Computed values

We ran rev-vdW-DF2 on F on tetragonal WSi2(112), Si-terminated and precovered with 9.6 F adatoms/nm² (in-plane cell area 1.24 nm²) (remark: this method missed its lab check on clean surfaces; the surface itself rearranges; may include a further rebuilding of the surface) and found that its adsorption energy (negative if bound) is -4.83 eV and its change in adsorption energy from the clean surface (positive if weaker) is 0.83 eV.
When the Σ9 (221)[1-10] symmetric tilt GB in fcc Ir with substitutional Th (0 K tensile test normal to the grain boundary with no lateral cell relaxation, one Th atom for every 0.45 nm² of boundary, 76-site bicrystal model measuring 5.4 Å in its narrowest direction with a boundary every 13 Å) is calculated with DFT (PBEsol) (remark: not checked against measurements; the boundary with Th gave way in part first, so it may depend much on the loading steps), the change in the ideal tensile strength from the clean boundary's is -33.8 %.
When the metal atom (of those within 4 Å) whose 1s level changes most at interstitial H (charge +1) in amorphous oxide with a metal composition of In:Ga:Zn = 2:1:1 is calculated with r2SCAN ΔSCF (remark: not checked against measurements; a learned potential made the glass; without the cell's charged background, about 0.2 eV higher per unit of positive charge; some sites include a lasting rearrangement of the glass), the core-level In 3d binding-energy shift (relative to its element's mean in the defect-free film, mean over the 11 sites where it's bonded to 5 O) is 0.22 eV.
We ran r2SCAN meta-GGA on rhodium replacing lanthanum in rhombohedral perovskite LAO and found that its distance from the Rh atom to its nearest neighbour, O (charge -2) is 2.31 Å, its displacement of the Rh atom from the lattice site (charge -2) is 0.54 Å, its distance from the Rh atom to its nearest neighbour, O (charge -3) is 2.40 Å and its displacement of the Rh atom from the lattice site (charge -3) is 0.48 Å.